Ir2As (Fm-3m, #225); r2SCAN; formation energy -0.04 eV/atom
ScMg2NbC (P3m1, #156); PBEsol; resistivity at 300 K of a square wire 8 nm wide 32.1 μΩ cm
Sr5Tl3 (I4/mcm, #140); r2SCAN; calculated band gap 0.00 eV
V6CoGa4 (P4/mmm, #123); LDA; formation energy -0.18 eV/atom
MgBr2 (P-3m1, #164); optB86b-vdW; density 3.82 g/cm³; energy above competing phases -845 meV/atom [expt.: density 3.72 g/cm³ (trigonal)]
ScIn2Sn2 (Cmmm, #65), wavelength: 300, thickness: 10; PBE, from the optical spectrum; plasma energy of the free electrons 5.18 eV
LiCu5Be(BF4)F12 (P-1); r2SCAN+rVV10; shear modulus 27 GPa; Young's modulus 72 GPa
SrMg3Hg (P4/nmm, #129); PBEsol; density 4.59 g/cm³; states at Fermi level 0.45 per eV per atom
Sc2Ni4PbSn (P4/mmm, #123); r2SCAN; magnetic moment 0.00 μB/atom
YPd2Ge2 (I4/mmm, #139); r2SCAN; volume 18.2 Å³/atom
Zr7Sb (P-6m2); r2SCAN+rVV10; volume 22.5 Å³/atom
CrCl3 (P6_3/mcm, #193); r2SCAN+rVV10, averaged at 300 K; mean hole mass 8.07 mₑ
Ce3AlN (Pm-3m); PBEsol; calculated band gap 0.00 eV
ZrB12 (Fm-3m, #225), wavelength: 633, thickness: 10; r2SCAN; yellowness b* -12; chroma C* 12; share of sunlight that a flat surface absorbs 42 %; transmittance of daylight through a film 10 nm thick 61 %; width of the hyperbolic range of photon energy 0.00 eV; contrast of the reflectance between polarisations at 633 nm 0 points
Nb3N4 (I-4m2, #119); r2SCAN; resistivity at 300 K of a square wire 8 nm wide in r2SCAN 111.3 μΩ cm
Li12Cu5Cl9 (Amm2, #38), wavelength: 729, thickness: 10; r2SCAN; contrast of the reflectance between polarisations at 729 nm 31 points